Simulation summary

Within BEEF-vdW, a neutral Y vacancy defect (site 2 of 3) in Y$_5$La$_3$S$_8$ (R$\bar{3}$m) (32-atom supercell) is found to have a density of states within about 0.4 eV of the Fermi level of 0.480 states/eV per atom.

Ca2ScAg3 (P4/mmm) was studied in MS-PBEl, where its density of states within about 0.4 eV of the Fermi level equals 0.684 states/eV per atom.

A neutral S vacancy defect in CdYb$_2$S$_4$ (I4$_1$/amd) (28-atom cell, chemical potentials of the pure elements) was studied in SCAN+rVV10 (remark: doubtful: it includes the strain energy of another functional's geometry), where its formation energy equals 5.77 eV.

A neutral Te interstitial in Ba$_2$GeTe$_5$ (Cm) (32-atom supercell) was studied in HSE12s, where its density of states within about 0.4 eV of the Fermi level equals 0.114 states/eV per atom.